1. LiHS [Pmc21]: AM05 E − E(Pcca) -0.040 meV atom⁻¹